Computed values

MgZnO2 [P3m1], (11-20) facet, 9.9 Å thin film / HSE06@PBE / electron affinity: 3.50 eV
Al2PAs [R3m], (11-20) facet, 3.9 Å thin film / DFT-r2SCAN / specific surface energy: 0.75 J m⁻²
Pb3CdZnSe5 [Cm] / PET-OMat-S (machine-learned potential) / volume per atom: 27.4 Å³/atom
rhombohedral Bi [R-3m], (11-20) facet, 9.2 Å thin film / DFT-PBE (remark: doubtful) / near-Fermi-level density of states (DOS, window half-width ≈ 0.2 eV): 0.249 states/eV per atom